## reaction RuCp2* + O* → Ru(cyclo[CCHCHCHCH])(Cp)* + OH* on Ru(10-11)
optB88-vdW//rev-vdW-DF2 results
remark: this method puts whole depositions too far uphill
reaction energy with each species adsorbed separately: -2.37 eV

## the reaction Mo(acac)3* → Mo(CH3C(O)CC(CH3)O)(acac)2* + H* on Mo(110), acac: acetylacetonate
r2SCAN+rVV10//rev-vdW-DF2 results
remark: this method puts whole depositions too far uphill
reaction energy with each species adsorbed separately: -0.18 eV